HISS predicts that interstitial O in the SiO2/Si(110) interface region (3.2 Å into the amorphous SiO2 from interface 1, bonded to 2 Si at charge 0, bonded to 1 H + 1 Si at charge -2) (remark: one site in one model; one charge is only metastable; its rebonding leaves an atom further out short of a bond; the same calculation in HSE06 missed its lab check) has a defect level (0/-1) above E_V of silicon of 2.06 eV.